First-principles data

We ran HSE on orthorhombic Ca2SbH (#63) and found that its ΔEf is -1.0 eV/atom.

When rhombohedral Pt2CuAg (#166) is calculated with GGA-PBEsol, the ΔEf is -0.1 eV/atom.

When orthorhombic LiMoO3 (#44) is calculated with r²SCAN, the ΔEf is -2.2 eV/atom.

We ran r²SCAN on PaS (Fm-3m) and found that its ΔEf is -1.7 eV/atom.

We ran r²SCAN on cubic CsBaRhH6 (#216) and found that its ΔEf is -0.5 eV/atom.

We ran r²SCAN on hexagonal Ca3Pd2PtP3 (#189) and found that its ΔEf is -1.2 eV/atom.

We ran r²SCAN on orthorhombic RbTe (#55) and found that its ΔEf is -1.0 eV/atom.

When trigonal YMgCBr (#164) is calculated with HSE06+D3, the ΔEf is -0.9 eV/atom.

When In2Sn2Te5 (P-3m1) is calculated with r²SCAN, the ΔEf is -0.3 eV/atom.

When orthorhombic Zr2HI6 (#38) is calculated with optB86b-vdW, the ΔEf is -0.8 eV/atom.

We ran r²SCAN on Ca2HgBiAs (Cmc21) and found that its ΔEf is -0.9 eV/atom.

We ran r²SCAN on tetragonal RaHfS3 (#140) and found that its ΔEf is -2.1 eV/atom.

We ran r²SCAN on orthorhombic NaAlTe2 (#33) and found that its ΔEf is -0.8 eV/atom.

When Mo2Zn9Al3 (P-3m1) is calculated with r²SCAN, the ΔEf is -0.1 eV/atom.

We ran r²SCAN on orthorhombic CsNi2Se2 (#65) and found that its ΔEf is -0.6 eV/atom.

When monoclinic ordered In0.5Ga1.5O3 (#8) is calculated with r²SCAN+rVV10, the ΔEf is -2.1 eV/atom.

We ran HSE06+D3 on KZnHF2 (P4/mmm) and found that its ΔEf is -1.9 eV/atom.

When Mg3NiPt2Sn3 (P3m1) is calculated with r²SCAN, the ΔEf is -0.5 eV/atom.

We ran DFT-LDA on wurtzite ZnTe and found that its ΔEf is -0.4 eV/atom. Experimentally, ZnTe (F-43m) has a formation enthalpy of -119.3 kJ/mol (298 K).

When trigonal K2LiWSb3O12 (#149) is calculated with r²SCAN, the ΔEf is -1.9 eV/atom.

When AgBiS2 (C2/c) is calculated with r²SCAN, the ΔEf is -0.3 eV/atom. Experiment gives AgBiS2 (phase not stated) a formation enthalpy of -118.6 kJ/mol (298 K, EMF).

When PtAu2 (I4/mmm) is calculated with r²SCAN, the ΔEf is 0.0 eV/atom.

When Sr2Rh2Ir3B4 (F222) is calculated with r²SCAN, the ΔEf is -0.6 eV/atom.

We ran GGA-PBEsol on tetragonal La2ThIn (#123) and found that its ΔEf is -0.2 eV/atom.